Calculated properties

compound	space group	system	functional	remark	result
Ag3 N1 O3 Se1	R3c	tin-on-selenium substitution, 1 in every 4 substituted	PBEsol	doubtful: the moment doesn't fit the electron count, so bands are partly filled on this k-mesh	total magnetic moment per cell 0.707 μB; largest local magnetic moment (spin contribution) 0.079 μB
N1 Ta1 V2(001) surface	C2/m	11.3 Å thin film	HLE17	doubtful	density of states N(E) averaged over approximately EF ± 0.2 eV 0.638 states/eV per atom; DOS spin polarization near EF 26.77 %; largest local magnetic moment (spin contribution) 2.674 μB
Hf1 O1 Ti2(100) surface	Cmmm	9.2 Å thin film	HSEsol+SOC	-	WF 4.12 eV
O3 V1 Zn1(001) surface	P-1	5.0 Å thin film	PBEsol+DMFT	-	calculated band gap 0.82 eV
Tl2HgBr4	C2/m	(100) surface, 11.8 Å film	r2SCAN	-	ionisation energy 6.21 eV
Co2 Sc3 Zn1(101) surface	P4/mmm	11.8 Å thin film	r2SCAN	doubtful: it includes the strain energy of another functional's geometry	surface energy 2.03 J/m2
As2 B1 Ga1	I-42d	beryllium-on-gallium substitution, 1 in every 16 substituted	HSE06	-	calculated largest gap near EF 1.477 eV; calculated occupied-unoccupied gap 0.000 eV
1T-SnSe2	P-3m1	Li substituting for Sn, 1 in 9	PET-OMat-S (machine-learned potential)	doubtful: it includes the strain energy of another functional's geometry	substitutional energy 1.37 eV
As7 Ga8 P1	P2	indium-on-gallium substitution (site 3 of 4), 1 in every 16 substituted	PBEsol	-	substitutional energy 0.38 eV
C2 N1 Nb1 Ti2(110) surface	I4mm	13.0 Å thin film	PBEsol	-	density of states N(E) averaged over approximately EF ± 0.2 eV 0.357 states/eV per atom
In1 Nb1	I4/mmm	-	r2SCAN+SOC	-	density of states N(E) averaged over approximately EF ± 0.4 eV 0.594 states/eV per atom
Co2 Ni1 Pt3(0001) surface	P-3m1	19.3 Å thin film	r2SCAN+rVV10	-	surface energy 1.57 J/m2
Nb2 Ni1	P4/nmm	-	vdW-DF3-opt2	-	density of states N(E) averaged over approximately EF ± 0.4 eV 0.910 states/eV per atom
B2 Ge1 Ir5 Mg2	P4/mbm	carbon-on-boron substitution, 1 in every 8 substituted	PET-OMat-S (machine-learned potential)	-	substitutional energy 2.40 eV
CaFeNiAs2	I-4m2	(100) surface, 7.9 Å film	HSEsol	not the ground state; doubtful: it includes the strain energy of another functional's geometry	surface energy 1.02 J/m2
C1 Ti1 Zr2	P-6m2	phosphorus-on-carbon substitution, 1 in every 8 substituted	r2SCAN	-	unit-cell parameter a 3.220 Å; c-axis length 15.70 Å; average bond length at the dopant site (6 nearest neighbors) 2.401 Å; volume change per atom 2.303 %